First-principles data

1. umangite (Cu$_{3}$Se$_{2}$): r2SCAN meta-GGA (remark: the magnetic order is undecided) total magnetic moment per atom 0.1 μB/atom
2. antifluorite rubidium selenide(111) surface (No. 225): r2SCAN meta-GGA ionization energy 3.1 eV
3. lead hexafluorosilicate (No. 148): r2SCAN meta-GGA E$_{f}$ -3.1 eV atom⁻¹
4. Fe$_{3}$NiSi(201) surface (No. 198): r2SCAN meta-GGA surface formation energy 2.3 J/m2
5. TiGeO$_{4}$ (No. 65): r2SCAN meta-GGA atomic volume 10 A^3/atom
6. Mo2C (P-31m): r2SCAN meta-GGA E$_{f}$ -0.1 eV atom⁻¹ [expt.: Mo2C (hexagonal, P63/mmc): formation enthalpy = -11 kcal/mol]
7. Mg$_{2}$Si$_{2}$As$_{3}$P (No. 5): diffusion Monte Carlo on cohesion (with LDA's fixed nodes) DMC cohesive energy 3.52 eV atom⁻¹
8. Y$_{2}$CrSbO$_{7}$ (No. 74), neutral V$_{O}$: HSE06 hybrid DFT E$_{f}$(V$_{X}$) for the most electronegative element X 3.76 eV, change in total cell magnetization due to one vacancy 0.00 μB
9. Ca2PbSnTe4 (P4/mmm): HSE06 hybrid DFT high-frequency dielectric constant 15.82, minimum optical phonon frequency at q = 0 -46 cm-1, highest zone-centre vibrational frequency including the LO shift 174 cm-1
10. K$_{12}$Au$_{5}$Bi (No. 71): HSE06 hybrid DFT calculated band gap 0.0 eV
11. YZrF$_{7}$ (No. 4): r2SCAN meta-GGA bulk modulus B 52 GPa
12. InGaAsP (No. 160): r2SCAN meta-GGA total magnetic moment per atom 0.0 μB/atom
13. Ba3Ti3O8 (C2/m): r2SCAN meta-GGA atomic volume 14 A^3/atom
14. BaSrAl$_{4}$O$_{8}$ (No. 4): r2SCAN meta-GGA bulk modulus B 88 GPa
15. Li4SrP3 (I4/mmm): r2SCAN meta-GGA ρ 2.43 g/cc, energy relative to competing phases 32 meV atom⁻¹, N(E$_{F}$) 0.06 per eV per atom
16. BaRu6Rh6Si6 (R-3m), no spin: r2SCAN meta-GGA atomic volume 15 A^3/atom